DFT results

At the LDA level, In7PdSb8 (space group Cm) (close pair) (remark: doubtful: it includes the strain energy of another functional's geometry) shows an E_int of the pair (< 0 for attraction) of 0.025 eV.

At the GFN1-xTB (tight binding) level, Ti8AlS9 (space group R3m) (well-separated dopants) (remark: doubtful: it includes the strain energy of another functional's geometry) shows an E_int of the pair (< 0 for attraction) of 0.726 eV.

At the PBEsol level, Ca2Ta25C27 (space group I4/mmm) (middle dopant–dopant configuration) (remark: doubtful) shows an E_int of the pair (< 0 for attraction) of 0.456 eV.

According to CHGNet 0.3.0 (machine-learned potential), Hg2B23P10As10Sb5 (space group P1) (middle pair) (remark: doubtful: the cells may differ in a second way, such as a distortion that only some of them made, so their differences needn't come from the stated change) has an E_int of the pair (< 0 for attraction) of -0.083 eV.